When CsPt2ScTe6 (space group P-31m, No. 162) is calculated with r²SCAN+rVV10, the crystal density is 6.00 g/cc, the energy relative to competing phases is 105 meV/atom and the cohesive energy is 3.97 eV/atom. We ran r²SCAN+rVV10 on MnRhBi3 (space group Cmmm, No. 65) and found that its crystal density is 10.42 g/cc, its energy relative to competing phases is 17 meV/atom, its cohesive energy is 3.55 eV/atom and its DOS at EF is 0.38 per eV per atom. We ran GGA-PBE on ordered Hf0.5Zr0.5Co2 (space group F-43m, No. 216) and found that its crystal density is 10.26 g/cc, its energy relative to competing phases is 1 meV/atom, its cohesive energy is 5.79 eV/atom and its DOS at EF is 1.32 per eV per atom. We ran r2SCAN meta-GGA on Ni2GaSi3 (space group R3m, No. 160) and found that its crystal density is 5.64 g/cc, its energy relative to competing phases is -15 meV/atom, its cohesive energy is 4.74 eV/atom and its DOS at EF is 0.16 per eV per atom.